- amorphous SiO2 with 4.1 OH per nm², etch step (*O)3SiF + CF4(g) → (*O)2SiF2 + *OCF3 (CF4 breaking the Si-O back bond), at the Si that starts bonded to F at 1.58, O at 1.60, O at 1.61 and O at 1.63 Å, whose 1.63 Å bond breaks, 1.45 nm² cell: r2SCAN+rVV10 (remark: one patch of a glass that a learned potential made; one site of one small amorphous model; the reference surface relaxed to a lower form; the surface is metastable, as it has a lower form) Si-F distance at the transition state (a bond that the reaction forms) 1.72 Å, O-C distance at the transition state (a bond that the reaction forms) 2.59 Å, fluorine–carbon separation in the transition state for the bond that breaks 2.50 Å, silicon–oxygen separation in the transition state for the bond that breaks 1.71 Å